Calculations on the reaction Rh(MeCp)(chd)* + O* → Rh(chd)* + cyclo[C(CH3)(O)CHCHCHCH]* on Rh(100) (chd: 1,3-cyclohexadiene) with rev-vdW-DF2 (remark: this method missed its lab check; an adsorbed state has a lower form, perhaps behind a barrier; the path may rise further; only an estimate, as no saddle converged) yield a transition-state energy relative to the separately adsorbed reactants of 0.39 eV.